Calculated properties

formula & symmetry & case & theory & result \\
\hline
intermetallic Ta3Cr8Ga & P3m1 & neutral Ta vacancy defect (next to 12 Cr, 3 Ga and 1 Ta), 36-atom cell & r²SCAN-L & density of states within about 0.4 eV of the Fermi level 0.952 states/eV per atom \\
barium strontium tantalum nitride (Ba3Sr3Ta2N6) & Pm & - & r2SCAN & formation energy -1.06 eV/atom \\
yttrium aluminum carbide (YAl3C3) & P63/mmc & Ge replacing Al (3-fold site), 1 in 24 & SG4 & substitution energy 1.28 eV \\
fcc Fe & Fm-3m & Sb substituting for Fe, 1 in 27 & SevenNet-0 (machine-learned potential) & substitution energy 1.08 eV \\